Calculated properties

* a-InGaZnO4 cooled at a rate of 3 × 10¹² K/s, O atom (neighbours Ga at 1.95 Å (which has 4 O), Ga at 2.00 Å (4 O), In at 2.07 Å (4 O), Zn at 2.11 Å (5 O); 2.44 Å from the defect) at an O vacancy (charge +2; the missing O was bonded to 2 In, 1 Ga and 1 Zn; nearest metals Zn at 2.0 Å, In at 2.4 Å, Ga at 2.6 Å, In at 2.8 Å and Zn at 3.2 Å), 1 eV broadening, energy scale calibrated to ZnO's measured peak: r²SCAN with a full core hole (remark: not checked against measurements; a learned potential made the glass) peak cross-section of the O K-edge absorption (1st of 2 peaks) 1.07 Mb, peak cross-section of the O K-edge absorption (2nd of 2 peaks) 0.55 Mb
* non-crystalline In-Zn oxide of metal composition In:Zn = 2:1, O atom (of a hydroxyl; neighbours In at 2.21 Å (which has 5 O), In at 2.25 Å (6 O), In at 2.45 Å (6 O); H at 0.975 Å; 0.98 Å from the defect) at interstitial H (charge +1; as a hydroxyl; nearest metals In at 2.6 Å, In at 2.6 Å, In at 2.6 Å, In at 2.7 Å and Zn at 2.8 Å), 1 eV broadening, energy scale calibrated to ZnO's measured peak: LAK with a full core hole on r²SCAN geometries (remark: not checked against measurements; a learned potential made the glass; includes a lasting rearrangement of the glass) peak cross-section of the O K-edge absorption (1st of 3 peaks) 1.55 Mb, peak cross-section of the O K-edge absorption (2nd of 3 peaks) 0.74 Mb, peak cross-section of the O K-edge absorption (3rd of 3 peaks) 0.45 Mb